* amorphous HfO2 surface at a coverage of 6.7 OH per nm², surface Hf atom (bonded to 6 O, and to Cl of the adsorbate; 3.2 Å below the adsorbate-free surface's top heavy atom; one of 2 alike) beside reacted WCl6 (split into Cl5W (on Hf and O) and Cl (on Hf)), adsorbed at an areal density of 0.84/nm²: HSE06 ΔSCF on r2SCAN+rVV10 geometries (remark: its lab check passed, but had no case like this; one small patch, and a learned potential made the glass; its calibration, in a metal, may not carry over; other products may be lower; less sure for a transition metal in a compound) core-level Hf 4f7/2 binding energy (from the vacuum level of the adsorbate-free surface, calibrated to one measured line) 21.25 eV